{"formula": "rhombohedral SnSb2Se2Te2", "sg": "R3m", "xc": "r²SCAN+rVV10", "remark": "doubtful: the gap is so narrow that the bands may be crossed or inverted", "computed band-gap energy [eV]": 0.12}